Ba$_{8}$Ga$_{3}$FeSe$_{4}$ [Cm, No. 8]
functional: PBEsol
density of states within about 0.4 eV of the Fermi level: 0.692 states/eV per atom
spin polarisation near the Fermi level: -14.93 %
largest spin moment on one atom: 2.436 μB
energy of mixing from Ba2GaSe and Ba2FeSe in the Cmcm structure: 1.826 meV/atom

Rh$_{8}$PbGe$_{5}$Si$_{2}$ [P1, No. 1], middle pair
functional: HISS
density of states within about 0.4 eV of the Fermi level: 0.303 states/eV per atom

Ba$_{2}$UMnO$_{6}$ [Fm$\bar{3}$m, No. 225], W substituting for U (WU), 1 in 4
functional: PBEsol
calculated widest gap near the Fermi level: 0.290 eV
calculated gap between filled and empty levels: 0.000 eV

Ca$_{2}$LaIr(010) slab [Pnma, No. 62], 9.6 Å film
functional: HSE06
calculated band gap: 0.0 eV

Hf$_{2}$Zr$_{3}$Sb$_{3}$ [P6$_{3}$/mcm, No. 193], neutral Sb on the Zr site (SbZr), 32-atom cell
functional: r²SCAN+SOC
density of states within about 0.4 eV of the Fermi level: 0.575 states/eV per atom

AuCuZn2 [Pmmn], (100) surface, 6.6 Å film
functional: PET-OMAD-S (machine-learned potential)
surface energy: 1.0 J/m²

YHBrI [P6$_{3}$mc, No. 186], 2D form, 4 layers
functional: LDA
remark: doubtful
electron affinity: 2.9 eV

HfGaAl(100) slab [P4/nmm, No. 129], 5.8 Å film
functional: HSE06
calculated band gap: 0.0 eV

Sb$_{3}$AsS$_{6}$ [Pmc2$_{1}$, No. 26]
functional: r²SCAN+D3(BJ)
formation energy: -0.3 eV per atom

B2 NiMn, Zn substituting for Mn (ZnMn), 25% Zn
functional: HSE06
density of states within about 0.4 eV of the Fermi level: 0.135 states/eV per atom
spin polarisation near the Fermi level: 89.32 %
net spin moment of the cell: 15 μB
largest spin moment on one atom: 3.924 μB

VSe$_{2}$ [R3m, No. 160], 2D form, 1 layer
functional: r²SCAN+D3(BJ)
electron affinity: 5.2 eV

Nb$_{4}$O$_{5}$ [P4$_{2}$/nmc, No. 137], Lu substituting for Nb (LuNb), 1 in 16
functional: HSE06
density of states within about 0.4 eV of the Fermi level: 0.121 states/eV per atom